DFT results

compound	system	functional	remark	lower limit of log10 of the uptake rate on Cu(111) over that on SiOCH (150 °C)	lower limit of log10 of the uptake rate on Cu(111) over that on SiOCH (250 °C)	lower limit of log10 of the uptake rate on Cu(111) over that on SiOCH (350 °C)	upper limit of log10 of the uptake rate on Cu(111) over that on SiOCH (150 °C)	upper limit of log10 of the uptake rate on Cu(111) over that on SiOCH (250 °C)	upper limit of log10 of the uptake rate on Cu(111) over that on SiOCH (350 °C)
bare Cu(111) surface versus a methylated amorphous SiO2 surface used to model SiOCH, with 2.8 Si-CH3 and 1.4 OH per nm²	initial uptake of bis(ethylcyclopentadienyl)ruthenium after the inhibitor tris(dimethylamino)(methyl)silane (100 Pa; a layer with a one-molecule gap in each cell wherever it stays, which leaves SiOCH with none), precursor pressure at the surface 10 Pa	transition-state theory on optB88-vdW//r²SCAN+rVV10 (no better than guessing on published processes)	r2SCAN+rVV10 missed its lab check on sticking probabilities; first steps on ideal surfaces, not a film's selectivity; one patch of a glass that a learned potential made; the limits are for a further step that takes 1 s or no time; the slab may have a lower form; this approach missed its lab check on selectivity; uptake on Cu(111) may be too high; uptake on SiOCH may be too high	9.4	9.8	7.6	18.1	13.2	10.4